First-principles data

Calculations on copper substituting for gallium together with added hydrogen near the amorphous SiO2/amorphous InGaZnO4 interface (2.8 angstroms inside the InGaZnO4 (amorphous) from interface 1) with TASK (remark: one site in one model; one charge is only metastable; the glass itself may hold the carrier; involves a charge at which the stack's own anions bond to each other; not checked against measurements) yield a (+2/+1) charge transition level above the a-InGaZnO4 VBM of -0.42 eV and a (+2/0) charge transition level above the a-InGaZnO4 VBM of -0.07 eV.
With TASK, we obtain for N on O's site near the interface of amorphous Al2O3 on amorphous InGaZnO4 (6.6 Å into the amorphous InGaZnO4 from interface 2) (remark: one site in one model; a metastable level in HSE06; includes a wider rearrangement of the stack; an unsure charge correction; the same calculation in HSE06 missed its lab check) a (+5/+4) charge transition level above the a-InGaZnO4 VBM of 1.26 eV and a (+4/+3) charge transition level above the a-InGaZnO4 VBM of 1.43 eV.
Calculations on oxygen vacancy with 2 incorporated fluorine atoms near the interface of amorphous HfO2 on amorphous InGaZnO4 (2.0 angstroms inside the InGaZnO4 (amorphous) from interface 2) with DFT (r2SCAN) (remark: one site in one model; a metastable level in HSE06; the glass itself may hold the carrier; the defect moves or rebonds away from this site; involves a charge at which the stack's own anions bond to each other; the same calculation in HSE06 missed its lab check) yield a (+2/+1) charge transition level above the a-InGaZnO4 VBM of 0.90 eV.